Simulation summary

harmonic phonons (r²SCAN, with PBEsol+U's Born charges) predicts that trigonal Li<sub>2</sub>VHO<sub>2</sub> (P-3m1, trigonal) has a mean force constant of H by r2SCAN of 48 N/m and a root-mean-square displacement of H along one axis at 298 K by r2SCAN of 0.148 Å.
DFT (r2SCAN) gives the (112) face of tetragonal LiAlS<sub>2</sub> (P-4m2, tetragonal) a surface energy of 0.66 J/m².
DFT (r2SCAN) predicts that monoclinic LiCa<sub>4</sub>InAs<sub>4</sub> (P2<sub>1</sub>, monoclinic) has a volume of 25.1 Å³ per atom.
DFT (r2SCAN) gives cubic La<sub>6</sub>MgIn (Fm-3m, cubic) an energy of formation of -0.20 eV per atom.
HSEsol predicts that monoclinic RbCuMg<sub>3</sub>Te<sub>4</sub> (C2/m, monoclinic) has a net moment of 0.00 μB per atom.
strained cells' stresses (r²SCAN+rVV10) predicts that CuSbTe2 (Pnma) (temperature: 600, carriers: holes, doping: 19) has a longitudinal modulus, as AMSET was given it of 70 GPa.
HSE06 with spin-orbit coupling where it matters, over all directions predicts that senarmontite (Sb<sub>2</sub>O<sub>3</sub>) has a mean electron mass of 0.62 electron masses.
r²SCAN+U gives monoclinic LuMoO<sub>4</sub> (C2/c, monoclinic) an energy of formation of -2.88 eV per atom.